DFT results

We ran RPBE on a (110)-oriented Fe₂MnNbSn₈ surface (space group P422, #89) and found that its RPBE ΔE_ads(*H) is -0.37 eV. We ran r²SCAN+rVV10 on LiMgMnIn12Al2As16 (space group Fmm2) and found that its ΔEf is -0.40 eV per atom.